First-principles data

Within PBEsol+DMFT, AgNi₂AlO₄ (I4̄2m) ((110) biaxial strain, ε = +1.2%) is found to have a maximum long-time d-shell magnetic moment in the paramagnetic phase of 1.898 μB and a largest instantaneous d-shell magnetic moment of 1.930 μB.
Within PBEsol+DMFT, HfZrNbTe₆ (P3m1) ((0001) biaxial strain, ε = -1.6%) is found to have a maximum long-time d-shell magnetic moment in the paramagnetic phase of 0.285 μB, a largest instantaneous d-shell magnetic moment of 1.795 μB and a ratio of the quasiparticle effective mass to the band mass of 1.122.
Within PBEsol+DMFT, NbWAl (Imma) is found to have a maximum long-time d-shell magnetic moment in the paramagnetic phase of 0.134 μB, a largest instantaneous d-shell magnetic moment of 1.744 μB and a ratio of the quasiparticle effective mass to the band mass of 1.071.
Ir₅Ni (P4/mmm) ((110) biaxial strain, ε = +2%) was studied in PBEsol+DMFT, where its maximum long-time d-shell magnetic moment in the paramagnetic phase equals 0.152 μB, its largest instantaneous d-shell magnetic moment equals 1.071 μB and its ratio of the quasiparticle effective mass to the band mass equals 1.128.
Within PBEsol+DMFT, VW₃N₄ (Amm2) (using the TaW₃N₄ cell parameters) is found to have a maximum long-time d-shell magnetic moment in the paramagnetic phase of 0.285 μB, a largest instantaneous d-shell magnetic moment of 1.785 μB and a ratio of the quasiparticle effective mass to the band mass of 1.154.
Within PBEsol+DMFT, HfNiZn₂ (F4̄3m) is found to have a maximum long-time d-shell magnetic moment in the paramagnetic phase of 0.064 μB, a largest instantaneous d-shell magnetic moment of 0.999 μB and a ratio of the quasiparticle effective mass to the band mass of 1.128.
Pt₂Pd₃ (I4/mmm) was studied in PBEsol+DMFT, where its maximum long-time d-shell magnetic moment in the paramagnetic phase equals 0.103 μB, its largest instantaneous d-shell magnetic moment equals 0.784 μB and its ratio of the quasiparticle effective mass to the band mass equals 1.091.
ScRh3B2 (P6/mmm) was studied in PBEsol+DMFT, where its maximum long-time d-shell magnetic moment in the paramagnetic phase equals 0.058 μB, its largest instantaneous d-shell magnetic moment equals 1.238 μB and its ratio of the quasiparticle effective mass to the band mass equals 1.064.
Within PBEsol+DMFT, Cr3Si (Pm-3n) is found to have a maximum long-time d-shell magnetic moment in the paramagnetic phase of 0.124 μB, a largest instantaneous d-shell magnetic moment of 1.921 μB and a ratio of the quasiparticle effective mass to the band mass of 1.238.
β-MoB ((001) biaxial strain, ε = +0.8%) was studied in PBEsol+DMFT, where its maximum long-time d-shell magnetic moment in the paramagnetic phase equals 0.048 μB, its largest instantaneous d-shell magnetic moment equals 1.720 μB and its ratio of the quasiparticle effective mass to the band mass equals 1.089.
Within PBEsol+DMFT, HfZrCr₃Mo (R3m) is found to have a maximum long-time d-shell magnetic moment in the paramagnetic phase of 0.216 μB, a largest instantaneous d-shell magnetic moment of 2.082 μB and a ratio of the quasiparticle effective mass to the band mass of 1.237.
ordered Ta₀.₇₅Nb₀.₂₅W (Cmmm) was studied in PBEsol+DMFT, where its maximum long-time d-shell magnetic moment in the paramagnetic phase equals 0.061 μB, its largest instantaneous d-shell magnetic moment equals 1.700 μB and its ratio of the quasiparticle effective mass to the band mass equals 1.008.
Within PBEsol+DMFT, Ba₂LaFeO₆ (Fm3̄m) (using the Ba₂ScFeO₆ cell parameters) is found to have a maximum long-time d-shell magnetic moment in the paramagnetic phase of 2.794 μB and a largest instantaneous d-shell magnetic moment of 3.063 μB.
Within PBEsol+DMFT, CrPt₅ (P4/mmm) is found to have a maximum long-time d-shell magnetic moment in the paramagnetic phase of 2.963 μB and a largest instantaneous d-shell magnetic moment of 3.340 μB.
Within PBEsol+DMFT, Hf₂TiTe₆ (P3̄m1) ((0001) biaxial strain, ε = -2%) is found to have a maximum long-time d-shell magnetic moment in the paramagnetic phase of 0.120 μB, a largest instantaneous d-shell magnetic moment of 1.539 μB and a ratio of the quasiparticle effective mass to the band mass of 1.082.
Within PBEsol+DMFT, Z-phase TaCrN (P4/nmm) (+1% biaxial strain in the (100) plane) is found to have a maximum long-time d-shell magnetic moment in the paramagnetic phase of 0.109 μB, a largest instantaneous d-shell magnetic moment of 1.880 μB and a ratio of the quasiparticle effective mass to the band mass of 1.202.